Calculated properties

| formula | symmetry | system | method | formation energy E_f [eV] |
|---|---|---|---|---|
| Li₂HfN₂ | P3̄m1, no. 164 | neutral nitrogen vacancy, N-rich chemical potentials | r2SCAN+D4 | 5.0 |
| ordered Ba₀.₂Ca₀.₈Te | P6₃/mmc, no. 194 | neutral tellurium vacancy, Te-rich chemical potentials | r2SCAN+rVV10 | 4.6 |
| Hf₂₆Ta₂Mo₄C₁₉N₁₃ | P4/mmm, no. 123 | neutral nitrogen vacancy, N-rich chemical potentials | DFT (r2SCAN) | 0.7 |
| KIn₃Cr₂V₂Cl₁₂ | C2, no. 5 | neutral vanadium vacancy, V-rich chemical potentials | DFT (r2SCAN) | 1.7 |
| Hf₂O(AsO₄)₂ | C2/m, no. 12 | neutral oxygen vacancy, O-rich chemical potentials | DFT (r2SCAN) | 2.5 |
| LuAsO3 | Pnma | neutral Lu vacancy, Lu-rich | DFT (r2SCAN) | 10.7 |
| Ba₄Pt₆O₁₉ | I23, no. 197 | neutral oxygen vacancy, O-rich chemical potentials | DFT (r2SCAN) | -0.7 |
| NiPd₂Si₃ | Pnma, no. 62 | neutral nickel vacancy, Ni-rich chemical potentials | DFT (r2SCAN) | 1.9 |
| Mg2Ni2Ta2O9 | P3c1 | neutral O vacancy, O-rich | r2SCAN+U | 6.1 |
| Ca₆Cd₂As₂S₅ | Cmmm, no. 65 | neutral sulfur vacancy, S-rich chemical potentials | DFT (r2SCAN) | 5.1 |
| Li₂Ag₈Pb₅Mg₅S₂₀ | C2, no. 5 | neutral silver vacancy, Ag-rich chemical potentials | r2SCAN+rVV10 | 1.3 |
| ordered Ge₀.₂Si₀.₈ | I4₁/a, no. 88 | neutral silicon vacancy, Si-rich chemical potentials | DFT (r2SCAN) | 3.9 |